Calculated properties

Task: estimate the r2SCAN meta-GGA result for ScPdZnGa (F-43m).
Answer: interband ε_2 at 3 eV 8.8 and interband ε_2 at 5 eV 13

Q: What does r2SCAN meta-GGA give for BaAl2Ge2 (Pnma)?
A: The interband ε_2 at 3 eV is 27 and the interband ε_2 at 5 eV is 8.0.

Q: What does r2SCAN+rVV10 give for PdTeSe (P3m1)?
A: The interband ε_2 at 0.5 eV is 77, the interband ε_2 at 0.75 eV is 55, the interband ε_2 at 1 eV is 48, the interband ε_2 at 1.25 eV is 46, the interband ε_2 at 1.5 eV is 43 and the interband ε_2 at 2 eV is 25.

Q: What does r2SCAN meta-GGA give for YSc3Rh2 (Pmc21)?
A: The interband ε_2 at 3 eV is 15 and the interband ε_2 at 5 eV is 7.0.

Q: What does r2SCAN meta-GGA give for KSr2Nb3O9 (P-3m1)?
A: The interband ε_2 at 0.5 eV is 2.0, the interband ε_2 at 0.75 eV is 0.49, the interband ε_2 at 1 eV is 0.18, the interband ε_2 at 1.25 eV is 0.08, the interband ε_2 at 1.5 eV is 0.04 and the interband ε_2 at 2 eV is 0.02.

Q: What does r2SCAN+rVV10 give for SrPtBi2 (Cmcm)?
A: The interband ε_2 at 3 eV is 9.7 and the interband ε_2 at 5 eV is 8.1.

Task: estimate the r2SCAN meta-GGA result for Y2NS (R3m).
Answer: interband ε_2 at 0.5 eV 0.00, interband ε_2 at 0.75 eV 0.00, interband ε_2 at 1 eV 0.02, interband ε_2 at 1.25 eV 3.5, interband ε_2 at 1.5 eV 8.1 and interband ε_2 at 2 eV 6.9

Task: estimate the r2SCAN meta-GGA result for FeIr (I4_1/amd).
Answer: interband ε_2 at 0.5 eV 90, interband ε_2 at 0.75 eV 60, interband ε_2 at 1 eV 51, interband ε_2 at 1.25 eV 51, interband ε_2 at 1.5 eV 56 and interband ε_2 at 2 eV 43

Q: What does r2SCAN meta-GGA give for Nb2Al3 (Fdd2)?
A: The interband ε_2 at 3 eV is 16 and the interband ε_2 at 5 eV is 12.

Task: estimate the r2SCAN meta-GGA result for BaGa2Al2 (I4/mmm).
Answer: interband ε_2 at 0.5 eV 28, interband ε_2 at 0.75 eV 29, interband ε_2 at 1 eV 22, interband ε_2 at 1.25 eV 22, interband ε_2 at 1.5 eV 23 and interband ε_2 at 2 eV 32

Q: What does r2SCAN meta-GGA give for NiPd3Te2 (Ibam)?
A: The interband ε_2 at 0.5 eV is 73, the interband ε_2 at 0.75 eV is 36, the interband ε_2 at 1 eV is 27, the interband ε_2 at 1.25 eV is 22, the interband ε_2 at 1.5 eV is 16 and the interband ε_2 at 2 eV is 11.

Task: estimate the r2SCAN meta-GGA result for ScFe2C2 (Fddd).
Answer: interband ε_2 at 3 eV 12 and interband ε_2 at 5 eV 11

Task: estimate the r2SCAN meta-GGA result for TiCoB (Pnma).
Answer: interband ε_2 at 0.5 eV 47, interband ε_2 at 0.75 eV 37, interband ε_2 at 1 eV 39, interband ε_2 at 1.25 eV 38, interband ε_2 at 1.5 eV 32 and interband ε_2 at 2 eV 29

Q: What does r2SCAN meta-GGA give for Ca6AgZn (I4/mmm)?
A: The interband ε_2 at 3 eV is 3.2 and the interband ε_2 at 5 eV is 3.2.

Task: estimate the r2SCAN meta-GGA result for CrFePt2 (I-4m2).
Answer: interband ε_2 at 0.5 eV 42, interband ε_2 at 0.75 eV 39, interband ε_2 at 1 eV 44, interband ε_2 at 1.25 eV 39, interband ε_2 at 1.5 eV 36 and interband ε_2 at 2 eV 29

Task: estimate the r2SCAN meta-GGA result for Pd4Cu3Ag2 (C2/m).
Answer: interband ε_2 at 0.5 eV 21, interband ε_2 at 0.75 eV 26, interband ε_2 at 1 eV 34, interband ε_2 at 1.25 eV 31, interband ε_2 at 1.5 eV 22 and interband ε_2 at 2 eV 16